DFT results

* ZrTi3N2 (Imma), at 8 GPa: DFT-r2SCAN longest Zr bond length in the first coordination shell 2.209 Å, volume change -3.594 %